Simulation summary

transition-state theory on rev-vdW-DF2//r2SCAN+rVV10 predicts that the reaction [C4H12NSi]* + Mo(CO)6 → [C4H12NSi]Mo(CO)5* + CO at a full inhibitor layer of bis(dimethylamino)dimethylsilane (bound by SiMe2(NMe2)2 + H* → SiC4H12N* + C2H7N; 2.1 per nm²), less one molecule per cell, on amorphous SiO2 with 4.1 OH per nm² (1.45 nm² cell, gas at 10 Pa) (remark: not checked against measurements; an unconfirmed saddle; one patch of a glass that a learned potential made; the reference layer relaxed to a lower form; the slab has a lower form; with estimated vibrations) has a log10 of the net rate per site in s⁻¹, ignoring competing reactions (150 °C) of -15.5, a log10 of the net rate per site in s⁻¹, ignoring competing reactions (250 °C) of -12.5 and a log10 of the net rate per site in s⁻¹, ignoring competing reactions (350 °C) of -10.4.
transition-state theory on rev-vdW-DF2//r2SCAN+rVV10 predicts that the reaction [C5H13O2Si]* + Ru(tmm)(CO)3 → [C5H13O2Si]Ru(tmm)(CO)2* + CO (Ru(tmm)(CO)3 = tricarbonyl(trimethylenemethane)ruthenium) at a full inhibitor layer of trimethoxy(propyl)silane (bound by Si(nPr)(OMe)3 + H* → SiC5H13O2* + CH4O; 2.0 per nm²) on OH-terminated amorphous TiO<sub>2</sub> (4.1 OH nm⁻²) (10 Pa gas pressure, 1.46 nm² cell) (remark: not checked against measurements; an unconfirmed saddle; one patch of a glass that a learned potential made; with estimated vibrations) has a log10 of the net rate per site in s⁻¹, ignoring competing reactions (150 °C) of -14.9, a log10 of the net rate per site in s⁻¹, ignoring competing reactions (250 °C) of -12.2 and a log10 of the net rate per site in s⁻¹, ignoring competing reactions (350 °C) of -10.4.
transition-state theory on rev-vdW-DF2//r2SCAN+rVV10 gives the reaction Ru(EtCp)2 → Ru(EtCp)* + EtCp* (Ru(EtCp)2 = bis(ethylcyclopentadienyl)ruthenium) at a full inhibitor layer of benzenethiol (bound by PhSH → C6H5S* + ½ H2; 5.4 per nm²) on bare Cu(111) (1.48 nm² cell, gas at 10 Pa) (remark: not checked against measurements; a surface atom is drawn up, over an unknown barrier; from a constrained structure, not a true saddle; the final products' energy is unknown; with estimated vibrations) a log10 of the net rate per site in s⁻¹, ignoring competing reactions (150 °C) of -38.6, a log10 of the net rate per site in s⁻¹, ignoring competing reactions (250 °C) of -31.3 and a log10 of the net rate per site in s⁻¹, ignoring competing reactions (350 °C) of -26.3.
transition-state theory on HSE06-D3(BJ)//r2SCAN+rVV10 predicts that the reaction O-[C3H9Si]* + MoF6 → O-MoF5* + [C3H9Si]F at a full inhibitor layer of (dimethylamino)trimethylsilane (bound by SiMe3(NMe2) + H* → SiC3H9* + C2H7N; 2.7 per nm²), less one molecule per cell, on OH-terminated amorphous Al<sub>2</sub>O<sub>3</sub> (7.2 OH nm⁻²) (10 Pa gas pressure, 1.11 nm² cell) (remark: not checked against measurements; an unconfirmed saddle; one patch of a glass that a learned potential made; the slab has a lower form; with estimated vibrations) has a log10 of the net rate per site in s⁻¹, ignoring competing reactions (250 °C) of -4.2, a log10 of the net rate per site in s⁻¹, ignoring competing reactions (400 °C) of -3.4 and a log10 of the net rate per site in s⁻¹, ignoring competing reactions (550 °C) of -2.9.